Simulation summary

* Cu3Ni, (001) surface slab, ~13 Å thick ({10-10} of the parent hexagonal lattice), outermost Cu replaced by Ag: DFT (PBEsol) calculated band-gap energy 0.00 eV
* AuKC2 (110) in P4/mmm, no. 123, t_film = 6.0 Å: DFT (PBEsol) γ_surf 0.14 J/m²